First-principles data

O₃(ads) on Rh(211) by r2SCAN+rVV10//rev-vdW-DF2 (remark: the same calculation in rev-vdW-DF2 missed its lab check on binding energies; some starts fell apart, so it may be short-lived; the slab's lower magnetic state isn't used) -> harmonic free energy of adsorption at 10 Pa and 200 °C -2.23 eV, harmonic free energy of adsorption at 10 Pa and 300 °C -2.00 eV, harmonic free energy of adsorption at 10 Pa and 400 °C -1.77 eV
amorphous InGaZnO4 of low density (5.53 g/cm³), In atom (bonded to 5 O; to 6 O without the defect; 2.55 Å from the defect) at interstitial H (charge +1; as a hydroxyl; nearest metals Zn at 2.3 Å, Zn at 2.4 Å, In at 2.5 Å, Ga at 2.7 Å and Ga at 3.4 Å) by HSE06 on r2SCAN geometries (remark: such values missed their lab check, which had only other elements; a learned potential made the glass) -> quadrupole coupling constant C_Q of ¹¹⁵In 110 MHz
SiCl₄ on the clean rutile SnO₂(110) surface, coverage 0.78 per nm², reacted: split into SiCl3 (on O and Sn) and Cl (on Sn), 1 Si-Cl bond opened by ωB97M-V//r2SCAN+rVV10 (remark: not checked against measurements; depends on the slab's thickness; other products may be lower) -> E_ads for reactive adsorption from the gas phase (negative if exothermic) -3.08 eV
the reaction CH3CH2C(O)CHCCHC* → CH3CHC(O)CHCCHC* + H* on Ru(0001) by rev-vdW-DF2 (remark: not checked against measurements) -> ΔE of reaction with adsorbates at infinite separation -0.27 eV
OH-terminated amorphous Al₂O₃ (7.2 OH nm⁻²), reaction CHO2* + H* → H2 + CO2* at a full inhibitor layer of HCOOH (bound by HCOOH + OH* → CHO2* + H2O; 4.5 per nm²), 1.11 nm² cell by transition-state theory on HSE06-D3(BJ)//r2SCAN+rVV10 (remark: r2SCAN+rVV10 missed its lab check on layers' densities and losses; one patch of a glass that a learned potential made; the initial surface has a lower form; the slab has a lower form; with estimated vibrations) -> log10 of the forward reaction rate constant in s⁻¹, T = 250 °C -6.2
Cl segregant at the Ti-terminated Mo(110)/TiN(111) coincidence interface, one solute atom per 0.98 nm², matched at 14:13 surface cells, rotated by 0.8°, TiN strained by 0.2% and -2.7% by PBEsol (remark: not checked against measurements; an idealized interface, with no sites tried inside the TiN) -> segregation energy at the preferred site with respect to the substitutional position in bulk Mo (negative = exothermic) -1.34 eV
Os [P6₃/mmc], I1 stacking fault on (0001), under 2% tensile biaxial strain in the plane by RPBE on r2SCAN geometries (remark: not checked against measurements) -> planar fault energy 423 mJ/m²
bare W(110) slab, (diisopropylamino)silane adsorbed on a full inhibitor layer of (dimethylamino)trimethylsilane (bound by SiMe3(NMe2) → SiC5H14N* + ½ H2; 2.0 per nm²), 1.48 nm² cell by transition-state theory on rev-vdW-DF2//r2SCAN+rVV10 (remark: not checked against measurements; the inhibitors move aside, over an unknown barrier; with estimated vibrations) -> Arrhenius activation energy of molecular desorption at 250 °C 0.90 eV, log10 of the rate coefficient for molecular desorption in s⁻¹ at 150 °C 8.0, log10 of the rate coefficient for molecular desorption in s⁻¹ at 250 °C 10.1, log10 of the rate coefficient for molecular desorption in s⁻¹ at 350 °C 11.5